Calculated properties

formula & case & functional & remark & transition level above valence band of GaAs (-1/-3) [eV] \\
\hline
As vacancy near the HfO2/Ga-terminated GaAs(001) interface & 7.6 Å into the GaAs from interface 1, the upper cation-terminated (001) face of GaAs against HfO2, at a site bonded to 4 Ga & HISS & one site in one model; the defect moves or rebonds away from this site; the same calculation in HSE06 missed its lab check & 1.27 \\